- 4H-SiC(0001), with one OH on each top Si atom, ordered monolayer of the aminosilane C14H16F17NSi (O-H* + R-SiMe2(NMe2) → O-SiMe2R* + HNMe2, R = 1H,1H,2H,2H-perfluorodecyl), 3.05 molecules per nm², 1 per cell: r2SCAN+rVV10 on rev-vdW-DF2 geometries (remark: this kind of calculation missed its lab check; on the hexagonally stacked one of this polytype's two terraces; such changes were mostly too negative; the uncoated slab has two close forms, which differ in work function; the reference surface relaxed to a lower form) change in work function after coating, taken as the vacuum-level step with band bending neglected 1.00 eV
- bare (111)-oriented silver surface, ordered monolayer of the carboxylic acid C3H6O2 (R-COOH → RCOO* + ½ H2, R = ethyl), 3.97 molecules per nm², 2 per cell: BEEF-vdW on rev-vdW-DF2 geometries (remark: this kind of calculation missed its lab check; such changes were mostly too negative) change in work function after coating (Δφ) -0.25 eV
- bare (111)-oriented aluminum surface, ordered monolayer of the carboxylic acid C5H10O2 (R-COOH → RCOO* + ½ H2, R = butyl), 3.63 molecules per nm², 1 per cell: optB88-vdW on rev-vdW-DF2 geometries (remark: this kind of calculation missed its lab check; such changes were mostly too negative; noisy by about 0.05 eV; a thicker slab binds a little more weakly) change in work function after coating (Δφ) -1.22 eV
- bare Ni(111), ordered monolayer of the amine C8H19N (R-NH2 → RNH2*, R = octyl), 3.85 molecules per nm², 1 per cell: rev-vdW-DF2 (remark: this kind of calculation missed its lab check; such changes were mostly too negative) change in work function after coating (Δφ) -2.70 eV
- clean rutile TiO$_2$(110), ordered monolayer of the amine C10H6F17N (R-NH2 → RNH2*, R = 1H,1H,2H,2H-perfluorodecyl), 2.09 molecules per nm², 2 per cell: BEEF-vdW on rev-vdW-DF2 geometries (remark: this kind of calculation missed its lab check; sensitive to the slab's thickness; such changes were mostly too negative) change in work function after coating, taken as the vacuum-level step with band bending neglected -0.71 eV
- uncoated wurtzite-phase ZnO (10$\bar{1}$0), ordered monolayer of the amine C8H19N (R-NH2 → RNH2*, R = octyl), 3.98 molecules per nm², 2 per cell: BEEF-vdW on rev-vdW-DF2 geometries (remark: this kind of calculation missed its lab check; such changes were mostly too negative) change in work function after coating, taken as the vacuum-level step with band bending neglected -2.44 eV
- bare Au(111), ordered monolayer of the alkyne C6H10 (R-C≡CH → RCC* + ½ H2, R = butyl), 5.49 molecules per nm², 2 per cell: BEEF-vdW on rev-vdW-DF2 geometries (remark: this kind of calculation missed its lab check; such changes were mostly too negative; without the herringbone reconstruction) change in work function after coating (Δφ) -2.07 eV
- bare tetragonal SrTiO3(001), SrO-ended, ordered monolayer of the sulfonic acid C4H10O3S (R-SO3H → RSO3* + H*, R = butyl, H* on a surface anion), 3.3 molecules per nm², 1 per cell: r2SCAN+rVV10 on rev-vdW-DF2 geometries (remark: this kind of calculation missed its lab check; such changes were mostly too negative) change in work function after coating, taken as the vacuum-level step with band bending neglected 1.28 eV
- bare TiN(100), ordered monolayer of the alcohol C10H5F17O (R-OH → RO* + ½ H2, R = 1H,1H,2H,2H-perfluorodecyl), 2.8 molecules per nm², 1 per cell: optB88-vdW on rev-vdW-DF2 geometries (remark: this kind of calculation missed its lab check; such changes were mostly too negative; noisy by about 0.05 eV) change in work function after coating (Δφ) 0.84 eV
- bare W(110), ordered monolayer of the phosphonic acid C6H2F5O3P (R-PO(OH)2 → RPO3H* + ½ H2, R = pentafluorophenyl), 3.54 molecules per nm², 2 per cell: BEEF-vdW on rev-vdW-DF2 geometries (remark: this kind of calculation missed its lab check; such changes were mostly too negative) change in work function after coating (Δφ) -1.03 eV
- unmodified RuO$_2$ (110) surface, ordered monolayer of the amine C8H19N (R-NH2 → RNH2*, R = octyl), 3.4 molecules per nm², 2 per cell: optB88-vdW on rev-vdW-DF2 geometries (remark: this kind of calculation missed its lab check; r2SCAN+rVV10's magnetism here may be an artefact; such changes were mostly too negative; noisy by about 0.05 eV; without spin, though the layer may be magnetic) change in work function after coating (Δφ) -1.89 eV
- Si(110) with a full monolayer of atomic H in atop positions, ordered monolayer of the alkyne C10H18 (Si-H* + R-C≡CH → Si-CH=CHR*, R = octyl), 3.19 molecules per nm², 2 per cell: BEEF-vdW on rev-vdW-DF2 geometries (remark: this kind of calculation missed its lab check; such changes were mostly too negative) change in work function after coating, taken as the vacuum-level step with band bending neglected -0.75 eV
- bare (0001)-oriented ruthenium surface, ordered monolayer of the carboxylic acid C12H22O2 (R-COOH → RCOO* + ½ H2, R = undec-10-enyl), 4.54 molecules per nm², 2 per cell: r2SCAN+rVV10 on rev-vdW-DF2 geometries (remark: this kind of calculation missed its lab check; such changes were mostly too negative) change in work function after coating (Δφ) -1.44 eV
- bare TiC(100), ordered monolayer of the amine C8H19N (R-NH2 → RNH2*, R = octyl), 3.57 molecules per nm², 1 per cell: r2SCAN+rVV10 on rev-vdW-DF2 geometries (remark: this kind of calculation missed its lab check; such changes were mostly too negative) change in work function after coating (Δφ) -2.03 eV
- bare (111)-oriented iridium surface, ordered monolayer of the alkyne C12H5F17 (R-C≡CH → RCC* + ½ H2, R = 1H,1H,2H,2H-perfluorodecyl), 2.24 molecules per nm², 1 per cell: rev-vdW-DF2 (remark: this kind of calculation missed its lab check; such changes were mostly too negative) change in work function after coating (Δφ) -0.50 eV
- bare (0001)-oriented cobalt surface, ordered monolayer of the sulfonic acid C10H5F17O3S (R-SO3H → RSO3* + ½ H2, R = 1H,1H,2H,2H-perfluorodecyl), 2.72 molecules per nm², 1 per cell: rev-vdW-DF2 (remark: this kind of calculation missed its lab check; such changes were mostly too negative) change in work function after coating (Δφ) -0.85 eV
- bare (0001)-oriented rhenium surface, ordered monolayer of the amine C12H27N (R-NH2 → RNH2*, R = dodecyl), 4.36 molecules per nm², 2 per cell: r2SCAN+rVV10 on rev-vdW-DF2 geometries (remark: this kind of calculation missed its lab check; such changes were mostly too negative) change in work function after coating (Δφ) -2.97 eV
- adsorbate-free θ-phase TaN(0001) with Ta as the top layer, ordered monolayer of the carboxylic acid C11H5F17O2 (R-COOH → RCOO* + ½ H2, R = 1H,1H,2H,2H-perfluorodecyl), 3.36 molecules per nm², 1 per cell: r2SCAN+rVV10 on rev-vdW-DF2 geometries (remark: this kind of calculation missed its lab check; such changes were mostly too negative; a carboxylate has bent over, and binds through its carbon too) change in work function after coating (Δφ) -0.68 eV
- bare WC(0001), ending in W, ordered monolayer of the thiol C8H18S (R-SH → RS* + ½ H2, R = octyl), 5.47 molecules per nm², 2 per cell: r2SCAN+rVV10 on rev-vdW-DF2 geometries (remark: this kind of calculation missed its lab check; such changes were mostly too negative) change in work function after coating (Δφ) -2.62 eV
- bare (110)-oriented tantalum surface, ordered monolayer of the alcohol C18H38O (R-OH → RO* + ½ H2, R = octadecyl), 5.21 molecules per nm², 2 per cell: r2SCAN+rVV10 on rev-vdW-DF2 geometries (remark: this kind of calculation missed its lab check; such changes were mostly too negative) change in work function after coating (Δφ) -2.71 eV
- unmodified RuAl (110) surface, ordered monolayer of the carboxylic acid C7HF5O2 (R-COOH → RCOO* + ½ H2, R = pentafluorophenyl), 3.19 molecules per nm², 2 per cell: r2SCAN+rVV10 on rev-vdW-DF2 geometries (remark: this kind of calculation missed its lab check; r2SCAN+rVV10's magnetism here may be an artefact; such changes were mostly too negative) change in work function after coating (Δφ) 0.19 eV
- clean rutile GeO$_2$(110), ordered monolayer of the sulfonic acid C10H5F17O3S (R-SO3H → RSO3* + H*, R = 1H,1H,2H,2H-perfluorodecyl, H* on a surface anion), 2.24 molecules per nm², 2 per cell: optB88-vdW on rev-vdW-DF2 geometries (remark: this kind of calculation missed its lab check; sensitive to the slab's thickness; such changes were mostly too negative) change in work function after coating, taken as the vacuum-level step with band bending neglected -0.88 eV
- unmodified NiAl (110) surface, ordered monolayer of the thiol C11H24OS (R-SH → RS* + ½ H2, R = 11-hydroxyundecyl), 3.46 molecules per nm², 2 per cell: BEEF-vdW on rev-vdW-DF2 geometries (remark: this kind of calculation missed its lab check; such changes were mostly too negative) change in work function after coating (Δφ) -1.39 eV
- bare α-Al2O3(1-102), ordered monolayer of the alcohol C4H10O (R-OH → RO* + H*, R = butyl, H* on a surface anion), 2.74 molecules per nm², 2 per cell: optB88-vdW on rev-vdW-DF2 geometries (remark: this kind of calculation missed its lab check; such changes were mostly too negative; protons moved, so the layer isn't quite the equation's product) change in work function after coating, taken as the vacuum-level step with band bending neglected -1.32 eV
- bare GaN(10-10), ordered monolayer of the thiol C12H10S (R-SH → RS* + H*, R = biphenyl-4-yl, H* on a surface anion), 3.04 molecules per nm², 1 per cell: r2SCAN+rVV10 on rev-vdW-DF2 geometries (remark: this kind of calculation missed its lab check; such changes were mostly too negative) change in work function after coating, taken as the vacuum-level step with band bending neglected -0.66 eV
- bare Pd(111), ordered monolayer of the amine C18H39N (R-NH2 → RNH2*, R = octadecyl), 3.81 molecules per nm², 1 per cell: BEEF-vdW on rev-vdW-DF2 geometries (remark: this kind of calculation missed its lab check; r2SCAN+rVV10's magnetism here may be an artefact; such changes were mostly too negative) change in work function after coating (Δφ) -2.64 eV
- bare CoSi2(111), ending in a Si-Co-Si trilayer, ordered monolayer of the thiol C12H26S (R-SH → RS* + ½ H2, R = dodecyl), 4.1 molecules per nm², 2 per cell: r2SCAN+rVV10 on rev-vdW-DF2 geometries (remark: this kind of calculation missed its lab check; such changes were mostly too negative) change in work function after coating (Δφ) -1.80 eV
- unmodified AlN (10$\bar{1}$0) surface, ordered monolayer of the phosphonic acid C10H6F17O3P (R-PO(OH)2 → RPO3H* + H*, R = 1H,1H,2H,2H-perfluorodecyl, H* on a surface anion), 3.24 molecules per nm², 1 per cell: BEEF-vdW on rev-vdW-DF2 geometries (remark: this kind of calculation missed its lab check; such changes were mostly too negative; protons moved, so the layer isn't quite the equation's product) change in work function after coating, taken as the vacuum-level step with band bending neglected 2.86 eV
- clean rutile SnO$_2$(110), ordered monolayer of the phosphonic acid C6H6F9O3P (R-PO(OH)2 → RPO3H* + H*, R = 1H,1H,2H,2H-perfluorohexyl, H* on a surface anion), 1.86 molecules per nm², 2 per cell: rev-vdW-DF2 (remark: this kind of calculation missed its lab check; sensitive to the slab's thickness; such changes were mostly too negative; protons moved, so the layer isn't quite the equation's product) change in work function after coating, taken as the vacuum-level step with band bending neglected -0.06 eV
- bare hexagonal La$_2$O$_3$(0001), ordered monolayer of the sulfonic acid C6H6O3S (R-SO3H → RSO3* + H*, R = phenyl, H* on a surface anion), 4.99 molecules per nm², 2 per cell: r2SCAN+rVV10 on rev-vdW-DF2 geometries (remark: this kind of calculation missed its lab check; such changes were mostly too negative; includes a rearrangement of the surface) change in work function after coating, taken as the vacuum-level step with band bending neglected -1.28 eV
- bare (110)-oriented molybdenum surface, ordered monolayer of the carboxylic acid C11H5F17O2 (R-COOH → RCOO* + ½ H2, R = 1H,1H,2H,2H-perfluorodecyl), 2.86 molecules per nm², 1 per cell: BEEF-vdW on rev-vdW-DF2 geometries (remark: this kind of calculation missed its lab check; such changes were mostly too negative; a carboxylate has bent over, and binds through its carbon too) change in work function after coating (Δφ) 0.34 eV
- bare (100)-oriented copper surface, ordered monolayer of the sulfonic acid C10H5F17O3S (R-SO3H → RSO3* + ½ H2, R = 1H,1H,2H,2H-perfluorodecyl), 2.63 molecules per nm², 1 per cell: rev-vdW-DF2 (remark: this kind of calculation missed its lab check; such changes were mostly too negative) change in work function after coating (Δφ) 0.09 eV